Simulation summary

We ran HSE06 on rhombohedral LaLuBi2O6 (R3) and found that its calculated minimum direct band gap is 4.33 eV. We ran r2SCAN, for the best-conducting or the mean polarisation on L12 YPt3 (Pm-3m) and found that its Epl of the lowest plasmon mode (best-conducting or average polarization) is 12.98 eV.